Calculated properties

compound & space group & system & method & remark & result \\
\hline
ScPdP & Pnma & - & BLYP & doubtful: it includes the strain energy of another functional's geometry & ΔHf -1.12 eV per atom \\
In₂Al₃PAs₄(0 1 0) & Cm & film 6.1 angstroms in thickness & PBEsol & - & E_vac − E_CBM 4.89 eV \\